First-principles data

formula  space group  functional  shear modulus (Hill average) [GPa]  Young's modulus (Hill average) [GPa]  highest zone-centre vibration of the computed cell [cm⁻¹]  Poisson's ratio (Hill average)  longitudinal speed of sound in a polycrystal [km/s]  transverse speed of sound in a polycrystal [km/s]
Li6P2Te7Se  Pm  PET-OMat-S (machine-learned potential)  7.25  19.37  374.8  0.335  2.778  1.383